Calculated properties

Crystal & Symmetry & System & Method & Remark & ⟨E_d⟩ for any residual damage over 6 randomly chosen directions [eV] & Mean threshold displacement energy for a Frenkel pair, not necessarily of the struck atom, over 6 random directions [eV] \\
\hline
magnesium oxide & Fm-3m & struck Mg lattice atom, bonded to 6 O, 184-atom cell at 0 K & r2SCAN molecular dynamics & this method missed its lab check in oxides & 68.1 & 68.1 \\